{"compound": "monoclinic ZrO2", "space_group": "P21/c", "system": "Rh on Zr's site, net spin 1 μB at charge 0 and 0 μB at charge -1", "method": "DD-r²SCAN", "(0/-) thermodynamic transition level above the valence band edge [eV]": 2.15, "(0/-) thermodynamic transition level below the conduction band edge [eV]": 3.86}
{"compound": "dehydrated a-SiO2 surface carrying free OH groups (1.4 per nm²) alongside strained, exposed Si atoms", "system": "Cl atom (bonded to Si of the surface) of reacted ZrCl4 (split into Cl3Zr (on O) and Cl (on Si)), surface coverage 0.69 nm⁻²", "method": "HSE06 ΔSCF on r²SCAN+rVV10 geometries", "remark": "not checked against measurements; one small patch, and a learned potential made the glass; the surface is metastable, as it has a lower form; other products may be lower", "ΔE_B(Cl 2p3/2) relative to Zr-bonded Cl in ZrCl4 gas [eV]": -0.01}
{"compound": "antipolar o-Hf0.5Zr0.5O2 (Pbca) with Si substituted at 9.38% of the cation sites", "system": "stress-free, Zr15Hf14Si3O64 SQS supercell, one configuration", "method": "LDA", "remark": "not checked against measurements", "ΔE vs. Pca2_1 [meV per formula unit]": 23.6}
{"compound": "amorphous InGaO_x (In/Ga = 1/5)", "system": "Ga atom (bonded to 6 O at 1.88 to 2.15 Å), defect-free quenched configuration #1", "method": "LAK on r²SCAN geometries", "remark": "such values missed their lab check; a learned potential made the glass", "⁷¹Ga QCC (C_Q) [MHz]": 11.9}
{"compound": "hawleyite (cadmium sulfide)", "system": "N substitutional on S", "method": "r²SCAN with HSE06 band edges", "remark": "a charge may not be stable; this method missed its lab check", "(3+/2+) thermodynamic transition level above the valence band edge [eV]": 0.18, "(3+/2+) thermodynamic transition level below the conduction band edge [eV]": 1.92}
{"compound": "reaction star-C4* → CCC* + C* on Al/Sc-terminated Al3Sc(111)", "system": "star-C4: three bare carbon atoms around a fourth", "method": "rev-vdW-DF2", "remark": "this method missed its lab check", "forward activation barrier from the adsorbed reactant [eV]": 1.91}
{"compound": "cubic rhodium", "space_group": "Fm-3m", "system": "unsupported 2.2-nm-thick nanosheet with (111) faces, made, conduction along [10-1] at 300 K, 10 atomic planes thick", "method": "RPBE on rescaled r²SCAN geometries", "remark": "not checked against measurements; functionals differ widely on its moments", "conductance per unit width in the ballistic limit (Fermi energy shifted by -0.2 eV) [G₀/nm]": 54.1, "conductance per unit width in the ballistic limit (Fermi energy shifted by -0.1 eV) [G₀/nm]": 53.8, "conductance per unit width in the ballistic limit (Fermi energy shifted by +0.1 eV) [G₀/nm]": 50.1, "conductance per unit width in the ballistic limit (Fermi energy shifted by +0.2 eV) [G₀/nm]": 51.6}
{"compound": "gas-phase reaction LaCl2(NCO) → LaCl2 + NCO", "method": "CCSD(T)//PBE0-D3(BJ)", "remark": "not checked against measurements", "bond dissociation enthalpy at 298 K [kJ/mol]": 505.6}
{"compound": "monoclinic P21/c Hf0.5Zr0.5O2 with 6.25% cation-site Sc doping and 1.56% of O sites vacant for charge compensation", "system": "Hf15Zr15Sc2O63 SQS supercell, one configuration, matched to the polar phase's (001) plane at +1% biaxial strain, own lowest-energy orientation", "method": "r²SCAN+rVV10", "ρ [g/cm3]": 7.670, "effective polar phonon wavenumber [cm⁻¹]": 339}
{"compound": "InGaZnO4 (amorphous, low density, 5.53 g/cm³)", "system": "Zn atom (bonded to 4 O at 1.94 to 2.00 Å), defect-free quenched configuration #1", "method": "HSE06 on r²SCAN geometries", "remark": "such values missed their lab check; a learned potential made the glass", "C_Q(⁶⁷Zn) [MHz]": 14.9}
{"compound": "amorphous In-Ga-Zn oxide (In:Ga:Zn = 1:4:1)", "system": "Ga atom (bonded to 6 O at 1.90 to 2.16 Å), defect-free, quenched sample 2", "method": "LAK on r²SCAN geometries", "remark": "such values missed their lab check; a learned potential made the glass", "⁷¹Ga QCC (C_Q) [MHz]": -21.6}
{"compound": "O vacancy with added H near the amorphous SiO2/amorphous InGaZnO4 interface", "system": "0.7 Å from interface 2 on the amorphous InGaZnO4 side", "method": "HISS", "remark": "one site in one model; not checked against measurements", "E_bind of H (isolated-atom reference, positive = stable against loss of the atom), same charge +1 with and without the atom [eV]": 3.16}
{"compound": "gas-phase reaction Ru(EtCp)(dmpd) + NH3 → Ru(dmpd)(NH2) + EtCpH", "system": "dmpd: 2,4-dimethylpentadienyl", "method": "transition-state theory on r²SCAN-D4//PBE0-D3(BJ)", "remark": "not checked against measurements; the saddle lies below the separated products; the barrier from the reactants' complex may be much higher", "log10(k′/s⁻¹), with k′ the pseudo-first-order rate constant at 100 Pa co-reactant and 200 °C": -15.2, "log10(k′/s⁻¹), with k′ the pseudo-first-order rate constant at 100 Pa co-reactant and 300 °C": -11.6, "log10(k′/s⁻¹), with k′ the pseudo-first-order rate constant at 100 Pa co-reactant and 400 °C": -9.6}
{"compound": "cerium-doped Hf0.5Zr0.5O2 in the polar Pca2_1 phase, Ce on 6.25% of cation sites", "system": "unstressed, one Hf15Zr15Ce2O64 special quasi-random structure, single-domain, long axis labelled 1, positive 3 along the polarization relative to the fluorite parent phase", "method": "GGA-PBEsol", "remark": "not checked against measurements", "stiffness matrix element C44 [GPa]": 83, "stiffness matrix element C55 [GPa]": 83, "stiffness matrix element C66 [GPa]": 120}
{"compound": "substitutional Si at the Ni site of the Σ5 (210)[001] symmetric tilt grain boundary in CsCl-type NiAl", "system": "lowest-energy site, one solute atom per 0.73 nm²", "method": "r²SCAN", "smallest Si-Ni spacing around the Si solute [Å]": 2.27, "smallest Si-Al spacing around the Si solute [Å]": 2.50, "Q_Bader(Si solute) [e]": -0.94, "Voronoi volume of the Si solute [Å^3]": 12.6}
{"compound": "pristine Cu(111)", "system": "reaction [CO2]H* + RuO4 → [CO2]ORuO2(OH)* at a full inhibitor layer of HCOOH (bound by HCOOH → CHO2* + ½ H2; 6.7 per nm²), lateral cell area: 1.48 nm²", "method": "r²SCAN+rVV10", "Bader charge of the reacting C atom at the transition state [e]": 1.67, "Bader charge of the reacting H atom at the transition state [e]": 0.43}